First-principles data

Crystal, Space group, Method, Result, experiment
La2FeIr4Pb3, P-4m2, PBEsol, transverse elastic wave velocity in the polycrystal 1.281 km/s; Debye temperature (elastic) 155.7 K, -
K2NbO6Ta, Cm, G0W0+BSE, refractive index at 589 nm including excitonic effects 2.352, "KTa0.5Nb0.5O3 (alloy): refractive index 2.275 (film, at 488 nm)"